Simulation summary

Calculations on a neutral vacancy on the aluminum sublattice (VAl) (site 1 of 3) in GaAl5N6 (#146) (48-atom cell, from the pure elements) with revPBE+D3(BJ) (remark: doubtful: it includes the strain energy of another functional's geometry) yield a defect formation energy of 9.36 eV. With PET-OMat-S (machine-learned potential), we obtain for neutral aluminum on the indium site (AlIn) (site 2 of 2) in In2AlGaN4 (#6) (32-atom cell, from the pure elements) a defect formation energy of -3.00 eV.